{"compound": "CaZnP2", "space_group": "P21/m, #11", "method": "r2SCAN", "density [g cm⁻³]": 3.58, "E_compound − E_competing phases [meV atom⁻¹]": 76, "crystal binding energy relative to isolated atoms [eV atom⁻¹]": 3.40}
{"compound": "Zr2Nb5Pb", "space_group": "P4/mmm, #123", "method": "r2SCAN", "density [g cm⁻³]": 8.88, "E_compound − E_competing phases [meV atom⁻¹]": 88, "crystal binding energy relative to isolated atoms [eV atom⁻¹]": 5.81, "Fermi-level density of states [per eV per atom]": 1.03}
{"compound": "ZnAl2", "space_group": "P4/nmm", "method": "r2SCAN+rVV10", "density [g cm⁻³]": 4.30, "E_compound − E_competing phases [meV atom⁻¹]": 20, "crystal binding energy relative to isolated atoms [eV atom⁻¹]": 3.04, "Fermi-level density of states [per eV per atom]": 0.33}
{"compound": "NaSc3S4", "space_group": "Cmmm, #65", "method": "r2SCAN+rVV10", "density [g cm⁻³]": 3.26, "crystal binding energy relative to isolated atoms [eV atom⁻¹]": 5.35, "Fermi-level density of states [per eV per atom]": 0.38}